Formula	Space group	Functional	Density [g/cm³]	Energy above competing phases [meV/atom]	Cohesive energy [eV/atom]	experiment
Li$_2$SiF$_6$	No. 162	DFT-r2SCAN	3.20	29	4.81	Li2SiF6 (hexagonal, P321): density = 2.8 g/cm³
BaSrNI	No. 10	r2SCAN+rVV10	5.21	28	3.91	-